monoclinic La5Ag4 (space group C2/m) by DFT-r2SCAN => shear modulus 11.8 GPa, Young's modulus 32.5 GPa, Poisson ratio 0.38, density 6.85 g/cm³, hydrostatic bulk modulus 43.8 GPa, universal anisotropy index 1.1